{"compound": "rhombohedral ZrTi2CrN4 (11-20)", "space_group": "R3m", "system": "7.6 Å thin film", "method": "HSE06", "work function [eV]": 2.99}
{"compound": "trigonal TiNb2SiC4", "space_group": "P3m1", "system": "Bi(Nb) (site 2 of 2), substitution level 1/8", "method": "PBEsol", "substitution energy [eV]": 3.64}
{"compound": "rhombohedral HfYN2 (11-20)", "space_group": "R-3m", "system": "4.9 Å thin film", "method": "PBEsol", "density of electronic states g(E) within roughly 0.2 eV on either side of the Fermi level [states/eV per atom]": 0.540}
{"compound": "YHSe2", "system": "V(Se)[0] (3-fold site) in a sheet, periodic cell with 32 atoms", "method": "HSEsol", "remark": "doubtful", "electron affinity [eV]": 4.05}